{"formula": "SnSi2", "sg": "I41/amd", "case": "-0.8% biaxial strain in the (110) plane", "xc": "AM05", "ΔE vs. the undeformed cell [meV/atom]": 1.180, "mean in-plane normal stress in the tension-positive convention [GPa]": -0.973}
{"formula": "AgY₂ScC", "sg": "P4/mmm, No. 123", "xc": "OFR2", "ΔHf [eV per atom]": -0.4}
{"formula": "TaWZr2C4", "sg": "P2/m", "case": "on the lattice of TaWV2C4", "xc": "PBEsol", "mean density of states in a window of roughly ±0.2 eV centred on EF [states/eV per atom]": 0.273}
{"formula": "RuBiSe", "sg": "P2₁/c, No. 14", "xc": "HSE06", "remark": "doubtful: it includes the strain energy of another functional's geometry", "ΔHf [eV per atom]": -0.4}
{"formula": "Ag₂B₂TeS₂Se", "sg": "C2, No. 5", "case": "(001) in-plane biaxial strain of +2.4%", "xc": "PBEsol", "lowest q = 0 optical phonon frequency ν_opt (minus sign if imaginary) [cm-1]": 32.00, "ε∞ (isotropic average)": 9.741, "isotropically averaged refractive index n(λ → ∞)": 3.121}
{"formula": "Mn3PdPt2Ni6", "sg": "C2/m", "xc": "SOGGA", "magnetic moment per atom [μB per atom]": 1.2}
{"formula": "Cu2SiS3", "sg": "Cmc21", "case": "-3% biaxial strain in the (001) plane", "xc": "SevenNet-l3i5 (machine-learned potential)", "remark": "without LO-TO splitting", "highest Γ-point phonon frequency [cm-1]": 541}
{"formula": "ZnAlAsS", "sg": "R3m", "xc": "MACE-MPA-0 (machine-learned potential)", "remark": "without LO-TO splitting", "highest Γ-point phonon frequency [cm-1]": 381}
{"formula": "K", "sg": "Im-3m", "xc": "PBEsol", "mean density of states in a window of roughly ±0.2 eV centred on EF [states/eV per atom]": 0.741, "avg. Fermi velocity vF [10⁵ m/s]": 8.280, "orientationally averaged unscreened plasma frequency [eV]": 4.229, "ρ × λ (directional average) [10⁻¹⁶ Ω m²]": 21.77, "measured": "plasma energy 3.72 eV (bcc, optical)"}
{"formula": "BeCd₄S₅", "sg": "I-4, No. 82", "case": "external pressure of 2 GPa", "xc": "HSE06", "calculated lowest direct band-gap energy E_dir [eV]": 2.682}
{"formula": "V2Al", "sg": "I4/mmm", "xc": "RPA@r²SCAN", "ΔHf [eV per atom]": -0.2}
{"formula": "CaPdRhP2", "sg": "I-4m2", "case": "on the lattice of CaPdNiP2", "xc": "SG4", "mean density of states in a window of roughly ±0.2 eV centred on EF [states/eV per atom]": 0.470}
{"formula": "ordered Ta₀.₇₅Nb₀.₂₅Ga", "sg": "Cm, No. 8", "xc": "r2SCAN", "mean separation ⟨d⟩ between niobium and its 11 closest neighbors [Å]": 2.891, "mean separation ⟨d⟩ between tantalum and its 11 closest neighbors [Å]": 2.890}
{"formula": "K₂P₂SO₅", "sg": "Imm2, No. 44", "xc": "SevenNet-l3i5 (machine-learned potential)", "lowest q = 0 optical phonon frequency ν_opt (minus sign if imaginary) [cm-1]": -37.12}
{"formula": "Co₃PdGeSi₃", "sg": "R3, No. 146", "xc": "PET-OMat-S (machine-learned potential)", "remark": "without LO-TO splitting", "highest Γ-point phonon frequency [cm-1]": 381}
{"formula": "ScTaO₂", "sg": "R3m, No. 160", "xc": "r2SCAN", "atomic volume [Å^3/atom]": 11}
{"formula": "MoNi", "sg": "P21/m", "xc": "r2SCAN", "remark": "without LO-TO splitting", "highest Γ-point phonon frequency [cm-1]": 275}
{"formula": "HfVTi₂N₄", "sg": "Cmmm, No. 65", "xc": "PBEsol", "mean density of states in a window of roughly ±0.2 eV centred on EF [states/eV per atom]": 0.453, "Voigt–Reuss–Hill shear modulus [GPa]": 191.2, "Young's modulus (Voigt–Reuss–Hill average) [GPa]": 472.3, "Hill-averaged Poisson ratio": 0.235, "longitudinal sound velocity vl (polycrystalline) [km/s]": 8.200, "isotropic aggregate VS [km/s]": 4.826}
{"formula": "ordered PtS₀.₅Se₀.₅", "sg": "P-4m2, No. 115", "case": "-1% [110] uniaxial strain", "xc": "r2SCAN", "ΔE vs. the undeformed cell [meV/atom]": 0.219, "σ (uniaxial, tension positive) [GPa]": -0.337}
{"formula": "Mn₃Co₄Ge", "sg": "I4/mmm, No. 139", "xc": "r2SCAN", "lowest q = 0 optical phonon frequency ν_opt (minus sign if imaginary) [cm-1]": 179.2}
{"formula": "LaMn₂Al₂C", "sg": "P4/mmm, No. 123", "xc": "LDA", "remark": "doubtful: the result may owe much to the strain of another method's geometry", "magnetic moment per atom [μB per atom]": 0.3}
{"formula": "InHCl", "sg": "I4/mmm, No. 139", "case": "external pressure of 6 GPa", "xc": "HISS", "remark": "without LO-TO splitting", "highest Γ-point phonon frequency [cm-1]": 4400}
{"formula": "HfNb₅N₆", "sg": "P-6m2, No. 187", "xc": "HSE06", "calculated band gap [eV]": 0.0}
{"formula": "LaMgAg", "sg": "I4/mmm", "xc": "PBEsol", "ΔHf [eV per atom]": -0.2}